Calculations on La₂O₂(CO₃) (C2/c) with r2SCAN yield an elastic constant (C11) of 158 GPa, an elastic constant (C12) of 82.8 GPa, an elastic constant (C13) of 87.5 GPa, an elastic constant (C22) of 158 GPa, an elastic constant (C23) of 87.6 GPa and an elastic constant (C33) of 244 GPa.
With r²SCAN+rVV10, we obtain for Al2SbP (P-4m2) an elastic constant (C11) of 133 GPa, an elastic constant (C12) of 28.3 GPa, an elastic constant (C13) of 52.7 GPa, an elastic constant (C33) of 108 GPa, an elastic constant (C44) of 50.5 GPa and an elastic constant (C66) of 27.7 GPa.
Calculations on CCl2F2 (Fdd2) with r²SCAN+rVV10 yield an elastic constant (C11) of 14.0 GPa, an elastic constant (C12) of 4.5 GPa, an elastic constant (C13) of 8.9 GPa, an elastic constant (C22) of 14.3 GPa, an elastic constant (C23) of 7.7 GPa and an elastic constant (C33) of 12.0 GPa.
With r2SCAN, we obtain for ScTiSnN (P3̄m1) an elastic constant (C11) of 247 GPa, an elastic constant (C12) of 80.4 GPa, an elastic constant (C13) of 66.5 GPa, an elastic constant (C33) of 262 GPa, an elastic constant (C44) of 83.4 GPa and an elastic constant (C14) of -3.9 GPa.
Calculations on Zr₃As (P4₂/n) with r2SCAN yield an elastic constant (C16) of -2.7 GPa.
With r2SCAN, we obtain for K₂Pt(CN)₄Cl₂ (P2₁/c) an elastic constant (C44) of 6.1 GPa, an elastic constant (C55) of 10.9 GPa, an elastic constant (C66) of 8.8 GPa, an elastic constant (C15) of -3.0 GPa, an elastic constant (C25) of 1.8 GPa and an elastic constant (C35) of 5.0 GPa.
Calculations on La₂GaSbO₇ (Imma) with r2SCAN yield an elastic constant (C11) of 290 GPa, an elastic constant (C12) of 113 GPa, an elastic constant (C13) of 135 GPa, an elastic constant (C22) of 287 GPa, an elastic constant (C23) of 107 GPa and an elastic constant (C33) of 266 GPa.
With r2SCAN, we obtain for Ba₂Mg₆Zn (C2/m) an elastic constant (C11) of 44.8 GPa, an elastic constant (C12) of 17.6 GPa, an elastic constant (C13) of 19.0 GPa, an elastic constant (C22) of 33.6 GPa, an elastic constant (C23) of 21.9 GPa and an elastic constant (C33) of 40.8 GPa.
With r²SCAN+U, we obtain for CaCo3(CO3)4 (P1) an elastic constant (C24) of -14.8 GPa, an elastic constant (C25) of -3.1 GPa, an elastic constant (C26) of -30.5 GPa, an elastic constant (C34) of -23.9 GPa, an elastic constant (C35) of -22.3 GPa and an elastic constant (C36) of 9.3 GPa.
With r²SCAN+rVV10, we obtain for C₈H₂₂I₆N₂ (P1̄) an elastic constant (C45) of -1.4 GPa, an elastic constant (C46) of -1.5 GPa and an elastic constant (C56) of -1.1 GPa.
Calculations on Co₃Ir (Cmmm) with r2SCAN yield an elastic constant (C11) of 396 GPa, an elastic constant (C12) of 186 GPa, an elastic constant (C13) of 81.3 GPa, an elastic constant (C22) of 287 GPa, an elastic constant (C23) of 172 GPa and an elastic constant (C33) of 364 GPa.
With r2SCAN, we obtain for LaPt₂GeSb (P2₁/m) an elastic constant (C44) of 43.4 GPa, an elastic constant (C55) of 50.2 GPa, an elastic constant (C66) of 18.2 GPa, an elastic constant (C15) of 10.7 GPa, an elastic constant (C25) of -3.7 GPa and an elastic constant (C35) of 2.7 GPa.